DFT results

When the Si etch reaction in which HF2⁻(aq) accompanied by NH4⁺(aq) cleaves the Si-Si bond of the model cluster Si(SiH3)F2-SiH3 (1 M pre-complexed etchant, +3 explicit H2O, associative route) is calculated with r2SCAN-D4/SMD//B3LYP-D4 (remark: this method missed its lab check; in ωB97M-V/SMD it lies below a neighboring minimum, so is no barrier from that side), the relative Gibbs energy of TS4 (2 H transfers, 25 °C, separated reactants taken as zero) is 24.8 kJ mol⁻¹.